crystal; case; method; remark; e²qQ/h of ³⁹K [MHz]; site spin magnetisation (Voronoi-cell integration) [electrons]
alpha-quartz SiO2; Zr–K defect pair (Zr_Si–K_i), charge 0, spin 1/2, about C1 symmetry, nucleus: K with 8 O at 2.43 to 3.04 Å, part of the defect, 3.22 Å from the atom with the most spin; r2SCAN on HSE06 geometries; this charge is never the stable one; -5.12; 0.010